Formula & Symmetry & Case & Method & Remark & Substitution energy [eV] \\
\hline
epsilon-Hf$_3$N$_2$ & - & Nb on the Hf site ($\mathrm{Nb_{Hf}}$) (3-fold site), 1 in every 21 substituted & PET-OMat-S (machine-learned potential) & - & 0.63 \\
HfNb3C4 & R-3m & Ti substituting for Hf, 1 in 4 & MACE-MPA-0 (machine-learned potential) & - & 0.34 \\
CuPt-ordered Ga$_{0.5}$Al$_{0.5}$As & - & Si on the Al site ($\mathrm{Si_{Al}}$), 1 in every 7 substituted & PW91 & doubtful: it includes the strain energy of another functional's geometry & 2.00 \\
NiCuAl$_3$ & P$\bar{3}$m1 & Au on the Cu site ($\mathrm{Au_{Cu}}$), 1 in every 6 substituted & LDA & doubtful: it includes the strain energy of another functional's geometry & -0.21 \\